Simulation summary

With PBEsol on HSE06 geometries, we obtain for carbon at an interstitial site in diamond-cubic Ge (space group No. 227) (at the measured lattice, charge +1, spin 1/2, about C2v symmetry, nucleus: Ge with 1 C at 1.95 Å and 3 Ge at 2.43 to 2.55 Å, 1.95 Å from the atom with the most spin, mean of 2 alike) (remark: the isotropic part lacks core polarization) an isotropic hyperfine coupling A_iso of the ⁷³Ge nucleus of 5.48 MHz and a ⁷³Ge axial hyperfine parameter b (defined by A∥ = a + 2b) of 0.41 MHz.

Calculations on a fluorine–vacancy defect pair (F_O–V_O) in alpha-quartz GeO₂ (charge 0, spin 1/2, about C1 symmetry, nucleus: Ge with 3 O at 1.78 to 1.79 Å, with the most spin) with PBEsol on HSE06 geometries (remark: this charge is never the stable one; the isotropic part lacks core polarization) yield an isotropic hyperfine coupling A_iso of the ⁷³Ge nucleus of -503 MHz and a ⁷³Ge axial hyperfine parameter b (defined by A∥ = a + 2b) of -9.83 MHz.